Within AM05, CaCu4In (space group F-43m) (at 6 GPa) is found to have an average DOS within approximately ±0.2 eV of the Fermi level of 0.464 states/eV per atom.